r2SCAN meta-GGA predicts that Cr$_4$W$_4$Ta (I4/mmm, No. 139) (at 6 GPa) has a lattice constant a of 9.089 Å, a lattice constant c of 3.034 Å, a density of 14.90 g/cm³, a mean distance to the nearest neighbour of 2.581 Å, a shortest distance from Cr to its first shell of neighbours of 2.550 Å and a longest distance from Cr to its first shell of neighbours of 3.094 Å.
r2SCAN meta-GGA gives niobium metal (Nb) (Im$\bar{3}$m, No. 229) a lattice constant a of 3.305 Å, a density of 8.550 g/cm³, a mean distance to the nearest neighbour of 2.862 Å, a shortest distance from Nb to its first shell of neighbours of 2.862 Å and a longest distance from Nb to its first shell of neighbours of 2.862 Å. When it is measured, a = 3.301 Å (cubic) and the density is 8.56 g/cm³ (bcc, polycrystal, 298 K, as-deposited CVD at 1150 C).
r2SCAN meta-GGA predicts that CuLuO$_2$ (R$\bar{3}$m, No. 166) has a lattice constant a of 3.436 Å, a lattice constant c of 17.14 Å, a density of 7.689 g/cm³ and a mean distance to the nearest neighbour of 1.926 Å.
r2SCAN meta-GGA predicts that Pb$_6$Se$_5$Te (C2/m, No. 12) (at 2 GPa) has a lattice constant a of 19.00 Å, a lattice constant b of 4.358 Å, a lattice constant c of 8.716 Å, a density of 8.351 g/cm³, a mean distance to the nearest neighbour of 3.041 Å and a mean distance from the Pb site to its 6 nearest neighbours of 3.082 Å.